The nearest metal to an H on metal at an O vacancy holding one H (charge +1) in amorphous phase of InGaZnO4 (270 K/ps quench) was studied in LAK ΔSCF on r2SCAN geometries (remark: not checked against measurements; a learned potential made the glass; some sites include a lasting rearrangement of the glass), where its 1-standard-deviation spread of the Ga 2p XPS chemical shift over the 14 sites at which that atom is gallium equals 0.41 eV and its 1-standard-deviation spread of the Zn 2p XPS chemical shift over the 8 sites at which that atom is zinc equals 0.38 eV.

Within r2SCAN ΔSCF, the nearest metal to an H on metal at interstitial H (charge -1) in amorphous In-Ga-Zn-O (In:Ga:Zn = 2:3:1) (remark: not checked against measurements; a learned potential made the glass; most sites include a lasting rearrangement of the glass; most sites probably have a lower form) is found to have a 1-standard-deviation spread of the Ga 2p XPS chemical shift over the 4 sites at which that atom is gallium of 0.13 eV.

Within LAK ΔSCF on r2SCAN geometries, a metal with a share of the trapped electrons at an O vacancy holding one H (charge -1; with two electrons trapped on metals) in amorphous In-Ga-Zn-O (In:Ga:Zn = 2:1:2) (remark: not checked against measurements; a learned potential made the glass; most sites may ionize in a larger cell; some sites aren't minima in HSE06; some sites include a lasting rearrangement of the glass; most sites are probably less stable than at charge +1) is found to have a 1-standard-deviation spread of the Ga 2p XPS chemical shift over the 5 sites at which that atom is gallium of 0.10 eV.

A metal with a share of the trapped electrons at interstitial H (charge -1; with two electrons trapped on metals) in amorphous GaZnO_x (Ga/Zn = 1/1) was studied in r2SCAN ΔSCF (remark: not checked against measurements; a learned potential made the glass; some sites may ionize in a larger cell; most sites include a lasting rearrangement of the glass; most sites are probably less stable than at charge +1), where its 1-standard-deviation spread of the Ga 2p XPS chemical shift over the 6 sites at which that atom is gallium equals 0.32 eV and its 1-standard-deviation spread of the Zn 2p XPS chemical shift over the 10 sites at which that atom is zinc equals 0.40 eV.